Calculated properties

[r2SCAN meta-GGA] WMo2Si6 (C222), +2% biaxial strain in the (010) plane: longest Si bond length in the first coordination shell = 2.713 Å, lattice strain perpendicular to the (010) planes = -0.852 %
[DFT (PBEsol)] GeSi2N4 (Pm), at 3 GPa: longest Si bond length in the first coordination shell = 1.765 Å, volumetric change = -1.298 %
[DFT (PBE)] Si2GeO6 (C222), +1% biaxial strain in the (001) plane: longest Si bond length in the first coordination shell = 1.629 Å, lattice strain perpendicular to the (001) planes = -1.249 %
[DFT (PBE)] CoNi4Si10 (C2/m), +1.5% strain applied along the [010] axis: longest Si bond length in the first coordination shell = 2.717 Å, mean ε_trans = -0.456 %